DFT results

| Formula | Symmetry | Functional | Result | expt. |
|---|---|---|---|---|
| Br8K3MnTl3 | R-3m, no. 166 | r²SCAN+U+rVV10 shifted to the HSE06 gap | index of refraction at 589 nm for light polarized perpendicular to the c-axis 1.88; refractive index along the c axis at 589 nm 1.94 | - |
| EuCm3(PO4)4 | Cm, no. 8 | r²SCAN shifted to the HSE06 gap | index of refraction along b at a wavelength of 589 nm 1.78; refractive index at 589 nm at 34° to the c axis 1.84; refractive index at 589 nm in a direction 42° from the a axis 1.89 | - |
| SrBi2Ta2O9 | Cmc21 | r²SCAN+rVV10 shifted to the HSE06 gap | refractive index at 589 nm for light polarized along a 2.15; index of refraction along b at a wavelength of 589 nm 2.11; refractive index along the c axis at 589 nm 2.14 | SrBi2Ta2O9 (Cmc21): refractive index = 2.25 (film, at 1064 nm) |
| C22H26Cd2N8O18 | P-1 | r²SCAN+rVV10 shifted to the HSE06 gap | refractive index at 589 nm in a direction 45° from the a axis 1.51; refractive index at 589 nm at 32° to the c axis 1.83; refractive index at 589 nm in a direction 51° from the a axis 1.85 | - |
| Ru3(CO)6Cl6·8H2O | P-1, no. 2 | r²SCAN+rVV10 shifted to the HSE06 gap | refractive index at 589 nm in a direction 44° from the a axis 1.78; index of refraction at 29° to the b-axis for a wavelength of 589 nm 1.80; refractive index at 589 nm at 45° to the c axis 1.83 | - |
| Ni3Mn3Te2O16 | Cm | r²SCAN+U shifted to the HSE06 gap | refractive index at 589 nm at 24° to the c axis 2.51; refractive index at 589 nm in a direction 26° from the a axis 2.77; index of refraction along b at a wavelength of 589 nm 2.92 | - |
| C17H15BrOS | P21, no. 4 | r²SCAN+rVV10 shifted to the HSE06 gap | refractive index at 589 nm in a direction 39° from the a axis 1.68; index of refraction along b at a wavelength of 589 nm 1.91; refractive index at 589 nm at 30° to the c axis 2.38 | - |
| Br2SSeZr | P-1, no. 2 | r²SCAN+rVV10 shifted to the HSE06 gap | refractive index at 589 nm in a direction 15° from the a axis 2.49; index of refraction at 42° to the b-axis for a wavelength of 589 nm 2.57; refractive index at 589 nm at 27° to the c axis 2.59 | - |